| formula | symmetry | functional | remark | formation energy [eV/atom] |
|---|---|---|---|---|
| Ga5N2PAs2 | R3m, no. 160 | DFT (r2SCAN) | - | -0.2 |
| CrNi5 | P-62m, no. 189 | DFT (LDA) | doubtful | 0.0 |
| Sr2Cu2Zn | Immm, no. 71 | rSCAN | doubtful: it includes the strain energy of another functional's geometry | -0.1 |
| WRu2Pt | P4/mmm, no. 123 | RPA@r²SCAN | - | -0.2 |
| ScTiB4 | P6/mmm, no. 191 | RPA@r²SCAN | - | -1.0 |
| BeAg2SnTe2Se2 | C2, no. 5 | optB86b-vdW | doubtful: it includes the strain energy of another functional's geometry | -0.2 |
| CaNi2B2 | C2/c, no. 15 | DFT (LDA) | doubtful: it includes the strain energy of another functional's geometry | -0.4 |
| YAlF6 | Fm-3m | r²SCAN+D3(BJ) | - | -4.1 |